Ag$_{4}$AuCuSn$_{6}$ (space group R$\bar{3}$, #148)
functional: LAK
remark: doubtful: it includes the strain energy of another functional's geometry
mixing enthalpy with respect to R$\bar{3}$ Au$_{5}$CuSn$_{6}$ and R$\bar{3}$ Ag$_{5}$CuSn$_{6}$: 11.72 meV/atom

Ag3Au2CuSn6 (space group R-3)
functional: optB88-vdW
remark: doubtful: it includes the strain energy of another functional's geometry
mixing enthalpy with respect to R$\bar{3}$ Au$_{5}$CuSn$_{6}$ and R$\bar{3}$ Ag$_{5}$CuSn$_{6}$: -14.04 meV/atom

AgAu4CuSn6 (space group R3)
functional: r²SCAN
remark: doubtful: the cell and its end members may not have kept one structure
mixing enthalpy with respect to R$\bar{3}$ Au$_{5}$CuSn$_{6}$ and R$\bar{3}$ Ag$_{5}$CuSn$_{6}$: -0.730 meV/atom